First-principles data

monoclinic Cl1 Eu1 O3 Ti1 (C2/m), calculated at 600 K; DFT (r2SCAN); median speed (heat carriers along the worst direction): 1.5 km/s; median lifetime (heat carriers along the worst direction): 4.6 ps
RbCr5Se8 (C2/m), at 300 K; DFT (r2SCAN); median speed (heat carriers along the worst direction): 1.3 km/s; median lifetime (heat carriers along the worst direction): 16 ps
GeS2 (P42/nmc), at 300 K; r2SCAN+rVV10; median speed (heat carriers along the worst direction): 1.5 km/s; median lifetime (heat carriers along the worst direction): 34 ps
I-copper tungsten sulfide, calculated at 600 K; r2SCAN+rVV10; median speed (heat carriers along the worst direction): 1.3 km/s; median lifetime (heat carriers along the worst direction): 23 ps
tetragonal Al1 Ga1 S4 Sr1 (P4/nbm), calculated at 300 K; DFT (r2SCAN); median speed (heat carriers along the worst direction): 1.7 km/s; median lifetime (heat carriers along the worst direction): 9.0 ps
Fe6O7F5 (C2), at 600 K; r2SCAN+U; median speed (heat carriers along the best direction): 3.0 km/s; median lifetime (heat carriers along the best direction): 2.2 ps
orthorhombic Ga1 S5 Sc1 Sr2 (Cmc2_1), calculated at 300 K; DFT (r2SCAN); median speed (heat carriers along the best direction): 1.8 km/s; median lifetime (heat carriers along the best direction): 5.7 ps
monoclinic As2 Te5 (C2/m), calculated at 300 K; r2SCAN+rVV10; median speed (heat carriers along the worst direction): 0.71 km/s; median lifetime (heat carriers along the worst direction): 8.8 ps
tetragonal americium oxybromide (P4/nmm), calculated at 300 K; r2SCAN+rVV10; median speed (heat carriers along the worst direction): 0.80 km/s; median lifetime (heat carriers along the worst direction): 12 ps
orthorhombic Al2 S2 Se2 Sr1 (Cccm), calculated at 600 K; r2SCAN+rVV10; median speed (heat carriers along the worst direction): 1.8 km/s; median lifetime (heat carriers along the worst direction): 6.2 ps
triclinic Cs1 S4 Sb2 (P-1), calculated at 300 K; r2SCAN+rVV10; median speed (heat carriers along the worst direction): 0.96 km/s; median lifetime (heat carriers along the worst direction): 9.3 ps
trigonal Fe1 O6 Ru1 Sr1 (P312), calculated at 300 K; r2SCAN+U; median speed (heat carriers along the worst direction): 1.7 km/s; median lifetime (heat carriers along the worst direction): 11 ps
tetragonal Bi1 Ca2 O1 Sb1 Sr2 (I4mm), calculated at 300 K; r2SCAN+rVV10; median speed (heat carriers along the best direction): 2.0 km/s; median lifetime (heat carriers along the best direction): 14 ps
orthorhombic Ba1 Cu1 Dy1 Te3 (Cmcm), calculated at 600 K; r2SCAN+rVV10; median speed (heat carriers along the best direction): 1.4 km/s; median lifetime (heat carriers along the best direction): 5.3 ps
orthorhombic Ge2 Y1 (Cmmm), calculated at 300 K; DFT (r2SCAN); median speed (heat carriers along the worst direction): 1.5 km/s; median lifetime (heat carriers along the worst direction): 7.1 ps
CsNbO3 (P21/c), at 600 K; DFT (r2SCAN); median speed (heat carriers along the worst direction): 0.97 km/s; median lifetime (heat carriers along the worst direction): 2.5 ps
rhombohedral Ge2 Mn1 Se4 (R-3m), calculated at 300 K; r2SCAN+rVV10; median speed (heat carriers along the best direction): 1.4 km/s; median lifetime (heat carriers along the best direction): 7.2 ps
trigonal Ge1 I1 O6 Rb1 (P312), calculated at 300 K; DFT (r2SCAN); median speed (heat carriers along the worst direction): 1.7 km/s; median lifetime (heat carriers along the worst direction): 12 ps
monoclinic Hf1 S5 Se1 Zr1 (Pm), calculated at 300 K; r2SCAN+rVV10; median speed (heat carriers along the best direction): 2.4 km/s; median lifetime (heat carriers along the best direction): 24 ps
monoclinic B5 Ba2 Li1 O10 (P2_1/m), calculated at 300 K; DFT (r2SCAN); median speed (heat carriers along the worst direction): 1.6 km/s; median lifetime (heat carriers along the worst direction): 8.8 ps
BiAlSe (P21/m), at 600 K; r2SCAN+rVV10; median speed (heat carriers along the best direction): 1.5 km/s; median lifetime (heat carriers along the best direction): 6.3 ps
trigonal Ca1 Ge1 O6 Se1 (P312), calculated at 600 K; DFT (r2SCAN); median speed (heat carriers along the worst direction): 2.2 km/s; median lifetime (heat carriers along the worst direction): 6.0 ps
tetragonal As1 Ba2 Ca2 O1 Sb1 (I4mm), calculated at 300 K; r2SCAN+rVV10; median speed (heat carriers along the worst direction): 2.0 km/s; median lifetime (heat carriers along the worst direction): 33 ps
orthorhombic Bi2 O1 Se2 (Cmc2_1), calculated at 300 K; r2SCAN+rVV10; median speed (heat carriers along the worst direction): 1.1 km/s; median lifetime (heat carriers along the worst direction): 11 ps
orthorhombic silicon monosulfide (Cmc2_1), calculated at 300 K; r2SCAN+rVV10; median speed (heat carriers along the worst direction): 1.7 km/s; median lifetime (heat carriers along the worst direction): 30 ps
monoclinic Cr2 Mn1 S1 Se3 (Cm), calculated at 300 K; DFT (r2SCAN); median speed (heat carriers along the worst direction): 1.6 km/s; median lifetime (heat carriers along the worst direction): 11 ps
orthorhombic terbium metaborate (Pbcn), calculated at 600 K; DFT (r2SCAN); median speed (heat carriers along the worst direction): 2.2 km/s; median lifetime (heat carriers along the worst direction): 3.4 ps
orthorhombic Ba2 Gd1 In1 Se5 (Cmc2_1), calculated at 300 K; r2SCAN+rVV10; median speed (heat carriers along the best direction): 1.3 km/s; median lifetime (heat carriers along the best direction): 11 ps
trigonal Ga2 Ni1 Se4 (P-3m1), calculated at 600 K; r2SCAN+rVV10; median speed (heat carriers along the best direction): 1.8 km/s; median lifetime (heat carriers along the best direction): 9.5 ps
BaSm2O4 (Pnma), at 600 K; DFT (r2SCAN); median speed (heat carriers along the worst direction): 1.9 km/s; median lifetime (heat carriers along the worst direction): 8.3 ps
monoclinic Ge1 Pt1 S2 Se1 (C2/m), calculated at 600 K; r2SCAN+rVV10; median speed (heat carriers along the best direction): 2.6 km/s; median lifetime (heat carriers along the best direction): 13 ps
monoclinic B1 Ni1 Se3 (C2/m), calculated at 300 K; r2SCAN+rVV10; median speed (heat carriers along the best direction): 2.8 km/s; median lifetime (heat carriers along the best direction): 51 ps